Computed values

Q: What does GGA-PBEsol give for monoclinic O6Sr2TeZn in C2/m, no. 12?
A: The mean Zn-site bond distance (CN = 6) is 2.083 angstrom.

Task: estimate the r²SCAN result for monoclinic SSe4Sn2Zn3 in Cm, no. 8.
Answer: mean Zn-site bond distance (CN = 6) 2.771 angstrom

Task: estimate the GGA-PBEsol result for Mg3Zn3S4Se2 in Cm.
Answer: mean Zn-site bond distance (CN = 6) 2.665 angstrom

Task: estimate the GGA-PBE result for monoclinic SSe5Zn6 in C2/m, no. 12.
Answer: mean Zn-site bond distance (CN = 6) 2.667 angstrom

Q: What does GGA-PBEsol give for monoclinic CoO4Pt2Zn in P2/m, no. 10?
A: The mean Zn-site bond distance (CN = 6) is 2.014 angstrom.